Computed values

[r²SCAN+rVV10] wurtzite ZnO with Mg on 25% of the cation sites, with the dopants filling adjacent basal planes in turn, stress-free, Zn36Mg12O48 cell, lowest unconstrained path found for polarization reversal in 48 formula units: transition-state volume per cation = 23.83 Å3, lattice parameter ratio c/a of the transition-state structure = 1.577, calculated bandgap energy (at the transition state) = 1.65 eV
[r²SCAN+rVV10] orthorhombic Pca2₁ HfO2, (011) film, biaxial strain ε = +2%, uniform switching, spacer layer becoming polar and polar layer becoming spacer: transition-state volume per cation = 34.26 Å3, calculated bandgap energy (at the transition state) = 5.44 eV
[r²SCAN+rVV10] Pca2₁ Hf0.5Zr0.5O2 with 12.5% Sc on cation sites, compensated by vacancies on 3.12% of O sites, (111) film, -2% biaxial strain, one Hf14Zr14Sc4O62 SQS (remark: the polar phase is strongly distorted): volume per cation site = 32.81 Å3, average polar anion displacement relative to the fluorite structure = 0.192 angstrom, mean biaxial stress (tension positive) = -5.8 GPa
[r²SCAN+rVV10] wurtzite Al0.75Sc0.25N with Mg on 2.08% of the cation sites and Zr on 2.08% of the cation sites, stress-free, one quasi-random Al34Sc12ZrMgN48 cell: volume per cation site = 22.72 Å3, c/a ratio = 1.549, ū (cell-averaged internal parameter) = 0.3917